Computed values

Mo(acac)3* ⟶ Mo(acac)2* + acac* over Mo(110) at a precoverage of 4.6 CH3 nm⁻², 1.75 nm² cell, acac: acetylacetonate; harmonic transition-state theory on optB88-vdW//rev-vdW-DF2 (remark: the same calculation in rev-vdW-DF2 missed its lab check on clean surfaces' barriers; any barrier to entering the layer is left out; may be too fast, as any rise to the separated fragments isn't counted); log10 of the reaction probability per collision from the gas (300 °C, if the layer doesn't block it): 0.0